First-principles data

methylated amorphous SiO2 (a model of SiOCH), with 2.8 Si-CH3 and 1.4 OH per nm², reaction Ru(tmm)(CO)3 → Ru(tmm)(CO)2* + CO (Ru(tmm)(CO)3 = tricarbonyl(trimethylenemethane)ruthenium) at a full inhibitor layer of benzoic acid (bound by PhCOOH + OH* → C7H5O2* + H2O; 0.7 per nm²), 1.45 nm² cell, gas at 10 Pa; transition-state theory on optB88-vdW//r²SCAN+rVV10 (remark: not checked against measurements; one patch of a glass that a learned potential made; the slab may have a lower form; with estimated vibrations); Arrhenius activation energy for reaction from the adsorbed state (250 °C) 1.59 eV; base-10 logarithm of the unimolecular rate constant from the adsorbed state in s⁻¹ at 250 °C -2.2; base-10 logarithm of the reverse rate coefficient in s⁻¹ at 250 °C 8.9; E_a,des of the gaseous product at 250 °C (Arrhenius) 0.42 eV; decadic logarithm of the rate constant for release of the gaseous product from the surface in s⁻¹ at 250 °C 10.0; log10 of the reaction probability per surface collision at 250 °C -13.2